First-principles data

According to PBE0-D3(BJ) on r2SCAN+rVV10 geometries, the reaction Si-O + NH3 → Si-NH2 + H-O of one molecule with one Si-O bond in amorphous CaMgSi2O6 (at one 1.68 Å bond picked as typical, with the attacked Si bonded to 4 O, and the leaving O to 2 Si and 1 Mg at angles of 96° and 126° to the bond) (remark: the same calculation in r2SCAN+rVV10 missed its lab check on reaction energies; a learned potential made the glass; other bonds change too; the search is unsure in glasses with a metal; includes a lasting rearrangement of the glass) has a reaction energy (from the free gas and the empty glass, negative if favourable) of 1.20 eV.

At the r2SCAN+rVV10 level, the reaction Si-O + HBr → Si-Br + H-O of one molecule with one Si-O bond in Si4O5N2 (amorphous) (mean over 3 typical bonds) (remark: this method missed its lab check on reaction energies; a learned potential made the glass; at some sites the attacked bond doesn't fully break) shows a reaction energy (from the free gas and the empty glass, negative if favourable) of 1.68 eV.

At the optB88-vdW//rev-vdW-DF2 level, CNH* dissociating to CN* + H* on Al/Cu-terminated θ-CuAl2(101) (remark: not checked against measurements) shows a reaction energy (each species adsorbed separately) of -0.03 eV.

At the rev-vdW-DF2 level, the reaction AlH(CH3)2* → Al(CH3)2* + H* on Al/Co-terminated CoAl(110) precovered with 6.6 Cl per nm² (0.91 nm² cell) (remark: this method puts whole depositions too far uphill) shows a reaction energy (each species adsorbed separately) of -0.27 eV.

According to RPBE//rev-vdW-DF2, the elementary step Ir(cyclo[CCH2CH2CHCHCH2CH2CH])(ads) → Ir(ads) + cyclo[CCH2CH2CHCHCH2CH2CH](ads) on Ir(111) at an N precoverage of 3.9 nm⁻² (1.03 nm² cell) (remark: this method puts whole depositions too far uphill; the layer rearranges into a higher form than its reference, and a lower one may exist) has a reaction energy (each species adsorbed separately) of 1.75 eV.

According to PBE0-D3(BJ) on r2SCAN+rVV10 geometries, the reaction Ta-N + HBr → Ta-Br + H-N of one molecule with one Ta-N bond in amorphous Ta3N5 (at one 2.06 Å bond picked for a low transition state, with the attacked Ta bonded to 6 N, and the leaving N to 3 Ta at angles of 103° and 119° to the bond) (remark: the same calculation in r2SCAN+rVV10 missed its lab check on reaction energies; a learned potential made the glass; other bonds change too; the search is unsure in glasses with a metal; the molecule falls apart with no barrier; the attacked bond doesn't fully break) has a reaction energy (from the free gas and the empty glass, negative if favourable) of -0.55 eV.

According to RPBE//r2SCAN+rVV10, the etch step (*N)(*O)2Si(NH2) + HCl(g) → (*N)(*O)2SiCl + NH3(g) (HCl replacing NH2) on amorphous Si2N2O terminated with 1.7 NH2, 3.4 OH and 3.4 NH groups per nm² (at the Si that starts bonded to O at 1.63, O at 1.64, N at 1.71 and N at 1.72 Å, whose 1.71 Å bond breaks, 1.18 nm² cell) (remark: not checked against measurements; its edge-sharing tetrahedra may be unusually reactive; one patch of a glass that a learned potential made; one site of one small amorphous model; the surface is metastable, as it has a lower form) has a reaction energy (from the separated reactants to the separated products) of -0.43 eV, a reaction energy (from the separated reactants to the adsorbed products, before desorption) of -0.61 eV and a desorption energy of the gaseous product of 0.18 eV.

According to RPBE//rev-vdW-DF2, the reaction Al(CH3)3Cl* + Rh(CO)2* → Al(CH3)2Cl* + Rh(CH3)(CO)2* on Rh(100) (remark: this method puts whole depositions too far uphill) has a reaction energy (each species adsorbed separately) of -0.57 eV.

At the RPBE//r2SCAN+rVV10 level, the etch step (*Ge)GeCl3 + Cl(g) → *Ge• + GeCl4(g) (Cl• breaking the last Ge-Ge back bond; once the site has reacted with 2 HCl) on Ge(111), with one H on each top Ge atom (1.25 nm² cell) (remark: not checked against measurements; its electronic state is in doubt; without the halogen atom's spin-orbit coupling) shows a reaction energy (from the separated reactants to the separated products) of -2.91 eV and a reaction energy (from the separated reactants to the adsorbed products, before desorption) of -2.63 eV.

At the r2SCAN+rVV10//rev-vdW-DF2 level, SiH2I* → SiHI* + H* on Si-terminated HfSi(210) (b < c < a) (remark: not checked against measurements) shows a reaction energy (each species adsorbed separately) of 0.09 eV.

At the HSE06-D3(BJ)//r2SCAN+rVV10 level, the reaction O-H* + Hf(NMe2)4 → O-Hf(NMe2)3* + HNMe2 (first ligand exchange) on hydroxylated wz-ZnO(0001) with 5.6 bridging OH per nm² (1.08 nm² cell) (remark: not checked against measurements; the polar slab has an unscreened field) shows a reaction energy (from the separated reactants to the separated products, at the best site found) of -3.21 eV.

According to r2SCAN+rVV10//rev-vdW-DF2, the reaction Al(C2H5)2(CH3O)* → Al(C2H5)(CH3O)* + C2H5* on Al-terminated D023-ZrAl3(110) (remark: this method puts whole depositions too far uphill) has a reaction energy (each species adsorbed separately) of -0.09 eV.

At the optB88-vdW//rev-vdW-DF2 level, the reaction AlI* → Al* + I* on Al-terminated Al3Ta(110) precovered with 17.2 Al per nm² (1.4 nm² cell) (remark: this method puts whole depositions too far uphill) shows a reaction energy (each species adsorbed separately) of 0.09 eV.

According to rev-vdW-DF2//r2SCAN+rVV10, the etch step I(g) → I (on its neighbour Si), with the surface's Si-Si (the named bond) parted, and Si-H formed (the first reaction of I• near the Si-Si dimer bond of (*Si)2(*SiH)SiI) on Si(100)-(2×1), with one H on each dimer atom (1.18 nm² cell) (remark: not checked against measurements; without the halogen atom's spin-orbit coupling) has a reaction energy (from the separated reactants to the product) of -0.94 eV.

According to optB88-vdW//rev-vdW-DF2, the reaction SiH2Cl2* → SiHCl2* + H* on Si-terminated Mo3Si(110) precovered with 3.7 PF3 per nm² (1.35 nm² cell) (remark: not checked against measurements; the layer rearranges into a higher form than its reference, and a lower one may exist; an adsorbed state may be short-lived) has a reaction energy (each species adsorbed separately) of -0.23 eV.

According to RPBE//rev-vdW-DF2, the reaction AlH(Me-amd)* → Al(Me-amd)* + H* on Al/Ru-terminated RuAl(110) (Me-amd: N,N'-dimethylacetamidinate) (remark: this method puts whole depositions too far uphill) has a reaction energy (each species adsorbed separately) of 0.13 eV.

According to HSE06-D3(BJ)//r2SCAN+rVV10, the reaction O-H* + O-Y(MeCp)2* → (O)2Y(MeCp)* + MeCpH (later ligand exchange; following O-H* + Y(MeCp)3 → O-Y(MeCp)2* + MeCpH; the grafted Y is bonded to one O and one OH of the surface) on amorphous SiO2 with a surface OH density of 4.1 nm⁻² (1.45 nm² cell) (remark: not checked against measurements; one patch of a glass that a learned potential made) has a reaction energy (to the separated products) of 1.96 eV, a reaction energy (to the separated products, at the best site found) of 1.42 eV, a reaction energy (to the adsorbed products, before desorption) of 0.12 eV and a desorption energy of the gaseous product of 1.84 eV.

According to optB88-vdW//rev-vdW-DF2, the reaction Al(CH3CH(CH2)CH3)2(dmap)* → Al(CH3CH(CH2)CH3)(dmap)* + CH3CH(CH2)CH3* on Al-terminated Ni2Al3(10-11) (dmap: 1-dimethylamino-2-propoxide) (remark: this method puts whole depositions too far uphill) has a reaction energy (each species adsorbed separately) of -0.76 eV.

At the optB88-vdW//rev-vdW-DF2 level, CCHCHCHO* dissociation to CHCHCHC* + O* at the (111) surface of platinum (remark: not checked against measurements) shows a reaction energy (each species adsorbed separately) of 0.47 eV.

According to optB88-vdW//rev-vdW-DF2, CH3CH2CH* → CH3CH2C* + H* on Al/Cu-terminated η2-CuAl(001) (axes b < c < a) (remark: not checked against measurements) has a reaction energy (each species adsorbed separately) of 0.55 eV.

At the rev-vdW-DF2 level, the reaction Hf(CH3)2(Cp)* → Hf(CH3)2* + (Cp)* on Hf/N-terminated HfN(100) (remark: this method puts whole depositions too far uphill) shows a reaction energy (each species adsorbed separately) of 0.58 eV.

At the RPBE//r2SCAN+rVV10 level, the etch step *RuOCl2 + *Cl → RuOCl3(g) (the Ru is an adatom, and takes Cl from the terrace) on Cl-covered Ru(10-10) (1.1 Cl atoms per nm² on the terrace) (0.92 nm² cell) (remark: not checked against measurements; its electronic state is in doubt; r2SCAN+rVV10's magnetism here may be an artefact) shows a reaction energy (to the adsorbed products, before desorption) of 0.56 eV.

At the r2SCAN+rVV10 level, the reaction Si-N + CH3OH → Si-OCH3 + H-N of one molecule with one Si-N bond in a-SiOCN containing 11 at.% H (Si40O40N18C10H14 cell) (at one 1.72 Å bond picked for a low transition state, with the attacked Si bonded to 1 O and 3 N, and the leaving N to 1 H and 2 Si at angles of 116° and 116° to the bond) (remark: this method missed its lab check on reaction energies; the glass is a bond-switching model; the attacked bond doesn't fully break) shows a reaction energy (from the free gas and the empty glass, negative if favourable) of -0.70 eV.

According to r2SCAN+rVV10//rev-vdW-DF2, bromine loss from adsorbed MoO2Br (MoO2Br* → MoO2* + Br*) on the Mo/Si-terminated (110) slab of tetragonal MoSi2 (remark: this method puts whole depositions too far uphill) has a reaction energy (each species adsorbed separately) of 0.08 eV.

According to HSE06-D3(BJ)//r2SCAN+rVV10, the ligand transfer Cl* + Htfac → tfac* + HCl (tfac = trifluoroacetylacetonate), which hands tfac to a top Hf atom (originally bonded to 4 O and 3 Cl) on HfO2(-111) (monoclinic, chlorinated surface, 9.2 Cl/nm²) (1.31 nm² cell) (remark: not checked against measurements; a far lower form of the product probably exists; includes the strain of a crowded layer) has a reaction energy (from the separated reactants to the separated products) of 0.41 eV, a reaction energy (from the separated reactants to the adsorbed products, before desorption) of 0.18 eV and a desorption energy of the gaseous product of 0.23 eV.

At the HSE06-D3(BJ)//r2SCAN+rVV10 level, the etch step (*N)2SiF2 + HCl(g) → (*N)SiClF2 + *NH (HCl breaking the Si-N back bond; once the site has reacted with 1 HF; the site also has a dative bond to *NH2) on NH2/NH-terminated β-Si3N4(0001) (6.0 and 6.0 nm⁻², respectively) (1.50 nm² cell) (remark: not checked against measurements; other bonds change too) shows a reaction energy (from the separated reactants to the product, at the best site found) of -0.97 eV.

According to RPBE//rev-vdW-DF2, the reaction Al(CH3)Cl2* → Al(CH3)Cl* + Cl* on Co(0001) (remark: this method puts whole depositions too far uphill; a bond is so stretched that an adsorbate may be little more than its pieces) has a reaction energy (each species adsorbed separately) of -0.13 eV.

According to optB88-vdW//rev-vdW-DF2, the reaction Si2H6* + Cl* → SiH3SiH2* + HCl* on Ru/Si-terminated CsCl-type RuSi(110) precovered with 7.2 Cl per nm² (0.97 nm² cell) (remark: not checked against measurements; the surface itself rearranges; the layer rearranges into a higher form than its reference, and a lower one may exist; an adsorbed state may be short-lived; an adsorbate has partly split) has a reaction energy (each species adsorbed separately) of 0.56 eV.

According to RPBE//r2SCAN+rVV10, the ligand transfer O* + NbCl5 → O-NbCl4* + Cl*, which hands Cl to a top Y atom (originally bonded to 5 O) on bare bixbyite Y2O3(111) (1.94 nm² cell) (remark: not checked against measurements; the ligand ends on another atom) has a reaction energy (from the separated reactants to the product) of -2.70 eV and a reaction energy (from the separated reactants to the product, at the best site found) of -3.02 eV.

According to optB88-vdW//rev-vdW-DF2, Mo(NH3)(PF3)4(ad) → Mo(NH2)(PF3)4(ad) + H(ad) on β-Mo2N(001) (Mo/N-terminated) (remark: this method puts whole depositions too far uphill) has a reaction energy (each species adsorbed separately) of -1.59 eV.

At the HSE06-D3(BJ)//r2SCAN+rVV10 level, the etch step F2(g) → F (on 1 Ge) + F (on 1 Si) (F2 breaking its F-F bond) on unpassivated Si0.5Ge0.5(100), p(2×2) buckled-dimer reconstruction (1.22 nm² cell) (remark: not checked against measurements; one random arrangement of the alloy) shows a reaction energy (from the separated reactants to the product) of -8.11 eV.

At the PBE0-D3(BJ) on r2SCAN+rVV10 geometries level, the reaction Zn-O + HCl → Zn-Cl + H-O of one molecule with one Zn-O bond in Zn2SiO4 (amorphous) (mean over 3 typical bonds) (remark: the same calculation in r2SCAN+rVV10 missed its lab check on reaction energies; a learned potential made the glass; the search is unsure in glasses with a metal; many such bonds gave no path; at some sites the attacked bond doesn't fully break; at some sites it includes a lasting rearrangement of the glass) shows a reaction energy (from the free gas and the empty glass, negative if favourable) of 0.33 eV.